DFT results

Q: What does rev-vdW-DF2 with spin-orbit coupling give for a parallel heterobilayer of MgCl2 on ZrS2 with AbC BcA stacking (atomic planes listed from the bottom, A/B/C for anions, layers strained to share one in-plane unit cell) (remark: not checked against measurements)?
A: The vacuum-aligned VBM at Γ (upper-side vacuum) is -6.467 eV, the layer-resolved VBM weight (layer 1, numbered bottom to top) is 100 %, the layer-resolved VBM weight (layer 2, numbered bottom to top) is 0.00 %, the vacuum-aligned CBM at M (top-side vacuum reference) is -5.433 eV, the share of the CBM partial charge density in layer 1 from the bottom is 100 % and the share of the CBM partial charge density in layer 2 from the bottom is 0.00 %.

Q: What does rev-vdW-DF2 give for a bilayer of GaSe-type Ga2SSe (S-Ga-Ga-Se from the bottom) on GaSe in AbbA CbbC stacking (atomic planes listed from the bottom, A/B/C for anions, layers strained to share one in-plane unit cell) (remark: not checked against measurements)?
A: The valence-band maximum (VBM) vs. vacuum above the slab is -5.572 eV and the conduction-band minimum (CBM) measured from the upper-surface vacuum level is -4.210 eV.

Task: estimate the rev-vdW-DF2 with spin-orbit coupling result for a bilayer of GaSe-type Ga2SSe (S-Ga-Ga-Se from the bottom) on ZrS2 in AbC BccB stacking (sites lettered from the bottom, anions in capitals, strained to a common lattice) (remark: not checked against measurements).
Answer: valence band maximum with respect to the top-side vacuum level, at 0.14 of the Γ→K distance -5.969 eV, layer-resolved VBM weight (layer 1, numbered bottom to top) 13 %, layer-resolved VBM weight (layer 2, numbered bottom to top) 87 %, vacuum-aligned CBM at M (top-side vacuum reference) -5.188 eV, share of the CBM partial charge density in layer 1 from the bottom 99 % and share of the CBM partial charge density in layer 2 from the bottom 1 %

Task: estimate the r2SCAN+rVV10 result for monolayer H-MoTe2 on a polar monolayer of CuBiP2S6 (√3×√3 on 1×1 cells, rotated by 30°, the polar layer strained to fit, the polar layer's dipole towards H-MoTe2, which lies on its side with the Cu) (remark: not checked against measurements).
Answer: VBM relative to the vacuum level above, at Γ of the folded supercell Brillouin zone -5.080 eV, layer-resolved VBM weight (layer 1, numbered bottom to top) 0.00 %, layer-resolved VBM weight (layer 2, numbered bottom to top) 100 %, conduction band edge position at the folded-zone centre, referred to the vacuum above the upper surface -3.889 eV, share of the CBM partial charge density in layer 1 from the bottom 0.00 % and share of the CBM partial charge density in layer 2 from the bottom 100 %

Q: What does r2SCAN+rVV10 give for a bilayer of WSiGeN4 (N-Si-N-W-N-Ge-N from the bottom) in AbBcBbA CaAbAaC stacking (stacking listed bottom to top, anions in uppercase) (remark: not checked against measurements)?
A: The vacuum-aligned VBM at Γ (upper-side vacuum) is -5.554 eV, the layer-resolved VBM weight (layer 1, numbered bottom to top) is 2 %, the layer-resolved VBM weight (layer 2, numbered bottom to top) is 98 %, the E_CBM(K) − E_vac (top side) is -4.394 eV, the share of the CBM partial charge density in layer 1 from the bottom is 100 % and the share of the CBM partial charge density in layer 2 from the bottom is 0.00 %.

Q: What does HSE06 on r2SCAN+rVV10 geometries give for two GaSe-type Ga2SeTe layers, Se-Ga-Ga-Te (from the bottom) on Te-Ga-Ga-Se (from the bottom), AbbA BaaB stacked (stacking listed bottom to top, anions in uppercase) (remark: not checked against measurements)?
A: The valence band maximum with respect to the top-side vacuum level, at 0.07 of the Γ→K distance is -5.466 eV, the layer-resolved VBM weight (layer 1, numbered bottom to top) is 50 %, the layer-resolved VBM weight (layer 2, numbered bottom to top) is 50 %, the CBM energy at the Γ point referenced to the top-surface vacuum level is -3.595 eV, the share of the CBM partial charge density in layer 1 from the bottom is 50 % and the share of the CBM partial charge density in layer 2 from the bottom is 50 %.

Q: What does LDA give for monolayer ZrSSe on monolayer ZrSe2, Se-Zr-S from the bottom, in AbC BcA stacking (atomic planes listed from the bottom, A/B/C for anions, layers strained to share one in-plane unit cell) (remark: not checked against measurements; rough, as the gap is nearly or fully closed)?
A: The valence-band maximum (VBM) vs. vacuum above the slab is -5.527 eV and the conduction-band minimum (CBM) measured from the upper-surface vacuum level is -5.478 eV.

Q: What does HSE06 on r2SCAN+rVV10 geometries give for a bilayer of BiTeBr (Br-Bi-Te from the bottom) on BiTeBr (Te-Bi-Br from the bottom) in AbC BcA stacking (stacking listed bottom to top, anions in uppercase) (remark: not checked against measurements)?
A: The valence band maximum with respect to the top-side vacuum level, at 0.20 of the Γ→K distance is -6.107 eV, the layer-resolved VBM weight (layer 1, numbered bottom to top) is 50 %, the layer-resolved VBM weight (layer 2, numbered bottom to top) is 50 %, the CBM energy at the Γ point referenced to the top-surface vacuum level is -3.977 eV, the share of the CBM partial charge density in layer 1 from the bottom is 50 % and the share of the CBM partial charge density in layer 2 from the bottom is 50 %.